Calculated properties

Compound	Functional	Remark	Result
ligand-exchange pathway from YCl3 + Zn(C2H5)2 to Y(C2H5)Cl2 + Zn(C2H5)Cl in the gas phase	collision-limit rate theory on r2SCAN-D4//ωB97X-D3(BJ)	not checked against measurements; no saddle was found, and the real rate may be far lower	upper limit to log₁₀ k at 100 °C (high-pressure limit, k in cm³ molecule⁻¹ s⁻¹) -17.6; upper limit to log₁₀ k at 200 °C (high-pressure limit, k in cm³ molecule⁻¹ s⁻¹) -15.7; upper limit to log₁₀ k at 300 °C (high-pressure limit, k in cm³ molecule⁻¹ s⁻¹) -14.5; upper limit to log₁₀ k at 400 °C (high-pressure limit, k in cm³ molecule⁻¹ s⁻¹) -13.7
protonolysis reaction Ga(NH2)F2(g) + NH3(g) → Ga(NH2)2F(g) + HF(g)	collision-limit rate theory on CCSD(T)//ωB97X-D3(BJ)	the same calculation in ωB97M-V missed its lab check on rates; no saddle was found, and the real rate may be far lower; the pair may be trapped as a complex	upper limit to log₁₀ k at 100 °C (high-pressure limit, k in cm³ molecule⁻¹ s⁻¹) -14.1; upper limit to log₁₀ k at 200 °C (high-pressure limit, k in cm³ molecule⁻¹ s⁻¹) -12.9; upper limit to log₁₀ k at 300 °C (high-pressure limit, k in cm³ molecule⁻¹ s⁻¹) -12.1; upper limit to log₁₀ k at 400 °C (high-pressure limit, k in cm³ molecule⁻¹ s⁻¹) -11.5
protonolysis reaction ScCl3(g) + PH3(g) → Sc(PH2)Cl2(g) + HCl(g)	collision-limit rate theory on ωB97M-V//ωB97X-D3(BJ)	this method missed its lab check on rates; no saddle was found, and the real rate may be far lower	upper limit to log₁₀ k at 100 °C (high-pressure limit, k in cm³ molecule⁻¹ s⁻¹) -30.3; upper limit to log₁₀ k at 200 °C (high-pressure limit, k in cm³ molecule⁻¹ s⁻¹) -25.6; upper limit to log₁₀ k at 300 °C (high-pressure limit, k in cm³ molecule⁻¹ s⁻¹) -22.5; upper limit to log₁₀ k at 400 °C (high-pressure limit, k in cm³ molecule⁻¹ s⁻¹) -20.3
protonolysis reaction ScBr3(g) + CH3CH2OH(g) → Sc(CH3CH2O)Br2(g) + HBr(g)	collision-limit rate theory on ωB97M-V//ωB97X-D3(BJ)	this method missed its lab check on rates; no saddle was found, and the real rate may be far lower; the pair may be trapped as a complex	upper limit to log₁₀ k at 100 °C (high-pressure limit, k in cm³ molecule⁻¹ s⁻¹) -10.5; upper limit to log₁₀ k at 200 °C (high-pressure limit, k in cm³ molecule⁻¹ s⁻¹) -10.4; upper limit to log₁₀ k at 300 °C (high-pressure limit, k in cm³ molecule⁻¹ s⁻¹) -10.3; upper limit to log₁₀ k at 400 °C (high-pressure limit, k in cm³ molecule⁻¹ s⁻¹) -10.2
the gas-phase protolysis TaH3Br2 + H2 → TaH4Br + HBr	collision-limit rate theory on CCSD(T)//ωB97X-D3(BJ)	the same calculation in ωB97M-V missed its lab check on rates; no saddle was found, and the real rate may be far lower	upper limit to log₁₀ k at 100 °C (high-pressure limit, k in cm³ molecule⁻¹ s⁻¹) -36.7; upper limit to log₁₀ k at 200 °C (high-pressure limit, k in cm³ molecule⁻¹ s⁻¹) -30.6; upper limit to log₁₀ k at 300 °C (high-pressure limit, k in cm³ molecule⁻¹ s⁻¹) -26.6; upper limit to log₁₀ k at 400 °C (high-pressure limit, k in cm³ molecule⁻¹ s⁻¹) -23.8
protonolysis reaction TiH3F(g) + H2(g) → TiH4(g) + HF(g)	collision-limit rate theory on CCSD(T)//ωB97X-D3(BJ)	the same calculation in ωB97M-V missed its lab check on rates; no saddle was found, and the real rate may be far lower	upper limit to log₁₀ k at 100 °C (high-pressure limit, k in cm³ molecule⁻¹ s⁻¹) -41.5; upper limit to log₁₀ k at 200 °C (high-pressure limit, k in cm³ molecule⁻¹ s⁻¹) -34.6; upper limit to log₁₀ k at 300 °C (high-pressure limit, k in cm³ molecule⁻¹ s⁻¹) -30.0; upper limit to log₁₀ k at 400 °C (high-pressure limit, k in cm³ molecule⁻¹ s⁻¹) -26.8
protonolysis reaction Ni(NH2)Cl(g) + NH3(g) → Ni(NH2)2(g) + HCl(g)	collision-limit rate theory on r2SCAN-D4//ωB97X-D3(BJ)	the same calculation in ωB97M-V missed its lab check on rates; no saddle was found, and the real rate may be far lower	upper limit to log₁₀ k at 100 °C (high-pressure limit, k in cm³ molecule⁻¹ s⁻¹) -23.9; upper limit to log₁₀ k at 200 °C (high-pressure limit, k in cm³ molecule⁻¹ s⁻¹) -20.9; upper limit to log₁₀ k at 300 °C (high-pressure limit, k in cm³ molecule⁻¹ s⁻¹) -18.8; upper limit to log₁₀ k at 400 °C (high-pressure limit, k in cm³ molecule⁻¹ s⁻¹) -17.4
protonolysis reaction IrCl3(g) + N2H4(g) → Ir(NH2NH)Cl2(g) + HCl(g)	collision theory for hard spheres 5 Å across	not checked against measurements; no saddle was found, and the real rate may be far lower; needs a change of spin, so may be far slower; another path, which needs no crossing of spins, may set the rate	base-10 logarithm of an upper bound to the singlet-path bimolecular rate constant in cm³ molecule⁻¹ s⁻¹ at 100 °C in the high-pressure limit -9.4; base-10 logarithm of an upper bound to the singlet-path bimolecular rate constant in cm³ molecule⁻¹ s⁻¹ at 200 °C in the high-pressure limit -9.3; base-10 logarithm of an upper bound to the singlet-path bimolecular rate constant in cm³ molecule⁻¹ s⁻¹ at 300 °C in the high-pressure limit -9.3; base-10 logarithm of an upper bound to the singlet-path bimolecular rate constant in cm³ molecule⁻¹ s⁻¹ at 400 °C in the high-pressure limit -9.3
ligand-exchange pathway from HfH3I + SiH4 to HfH4 + SiH3I in the gas phase	collision-limit rate theory on PW6B95-D3(BJ)//ωB97X-D3(BJ)	not checked against measurements; no saddle was found, and the real rate may be far lower	upper limit to log₁₀ k at 100 °C (high-pressure limit, k in cm³ molecule⁻¹ s⁻¹) -27.8; upper limit to log₁₀ k at 200 °C (high-pressure limit, k in cm³ molecule⁻¹ s⁻¹) -23.9; upper limit to log₁₀ k at 300 °C (high-pressure limit, k in cm³ molecule⁻¹ s⁻¹) -21.4; upper limit to log₁₀ k at 400 °C (high-pressure limit, k in cm³ molecule⁻¹ s⁻¹) -19.6
ligand-exchange pathway from InHCl2 + BH3 to InH2Cl + BH2Cl in the gas phase	collision-limit rate theory on r2SCAN-D4//ωB97X-D3(BJ)	not checked against measurements; no saddle was found, and the real rate may be far lower	upper limit to log₁₀ k at 100 °C (high-pressure limit, k in cm³ molecule⁻¹ s⁻¹) -9.8; upper limit to log₁₀ k at 200 °C (high-pressure limit, k in cm³ molecule⁻¹ s⁻¹) -9.6; upper limit to log₁₀ k at 300 °C (high-pressure limit, k in cm³ molecule⁻¹ s⁻¹) -9.5; upper limit to log₁₀ k at 400 °C (high-pressure limit, k in cm³ molecule⁻¹ s⁻¹) -9.4
ligand-exchange pathway from ScH2Br + BH3 to ScH3 + BH2Br in the gas phase	collision-limit rate theory on r2SCAN-D4//ωB97X-D3(BJ)	not checked against measurements; no saddle was found, and the real rate may be far lower; the pair may be trapped as a complex	upper limit to log₁₀ k at 100 °C (high-pressure limit, k in cm³ molecule⁻¹ s⁻¹) -29.7; upper limit to log₁₀ k at 200 °C (high-pressure limit, k in cm³ molecule⁻¹ s⁻¹) -25.4; upper limit to log₁₀ k at 300 °C (high-pressure limit, k in cm³ molecule⁻¹ s⁻¹) -22.6; upper limit to log₁₀ k at 400 °C (high-pressure limit, k in cm³ molecule⁻¹ s⁻¹) -20.6
ligand-exchange pathway from ZrF4 + TiCl4 to ZrClF3 + TiCl3F in the gas phase	collision-limit rate theory on PBE0-D3(BJ)//ωB97X-D3(BJ)	not checked against measurements; no saddle was found, and the real rate may be far lower	upper limit to log₁₀ k at 100 °C (high-pressure limit, k in cm³ molecule⁻¹ s⁻¹) -9.6; upper limit to log₁₀ k at 200 °C (high-pressure limit, k in cm³ molecule⁻¹ s⁻¹) -9.6; upper limit to log₁₀ k at 300 °C (high-pressure limit, k in cm³ molecule⁻¹ s⁻¹) -9.6; upper limit to log₁₀ k at 400 °C (high-pressure limit, k in cm³ molecule⁻¹ s⁻¹) -9.5